Computed values

When O7P2Zn2 (α, C2/c) is measured, the density is 4.13 g/cm³ (single crystal, X-ray density, X-ray diffraction). According to r2SCAN meta-GGA, beta-O7P2Zn2 (C2/m) has a density of 4.28 g/cm³, an energy above competing phases of 10 meV/atom and a cohesive energy of 4.87 eV/atom.
At the r2SCAN meta-GGA level, C36 TiCo2 (P63/mmc) shows a density of 7.37 g/cm³, an energy above competing phases of 50 meV/atom, a cohesive energy of 4.93 eV/atom and a states at Fermi level of 0.93 per eV per atom.
At the r2SCAN+rVV10 level, orthorhombic SeSi (Cmc21) shows a density of 3.64 g/cm³, an energy above competing phases of 47 meV/atom and a cohesive energy of 4.09 eV/atom.
At the r2SCAN+rVV10 level, orthorhombic AlLiSe2 (Pna21) shows a density of 3.47 g/cm³, an energy above competing phases of -91 meV/atom and a cohesive energy of 3.94 eV/atom.
At the r2SCAN+rVV10 level, monoclinic Ca2LaO6Ru (Pc) shows a density of 5.28 g/cm³, an energy above competing phases of -18 meV/atom and a cohesive energy of 6.02 eV/atom.
According to r2SCAN+rVV10, rhombohedral O25P6Si5 (R-3) has a density of 2.82 g/cm³, an energy above competing phases of -4 meV/atom and a cohesive energy of 5.88 eV/atom.
As measured, Rb2Zn(SO4)2·6H2O (P21/c) has a density of 2.5905 g/cm³ (293 K). At the r2SCAN+U+rVV10 level, Tutton salt Rb2Zn(SO4)2·6H2O shows a density of 2.71 g/cm³ and an energy above competing phases of -9 meV/atom.
According to r2SCAN meta-GGA, tetragonal Ga2PSb (I-42d) has a density of 5.03 g/cm³, an energy above competing phases of 37 meV/atom and a cohesive energy of 3.25 eV/atom.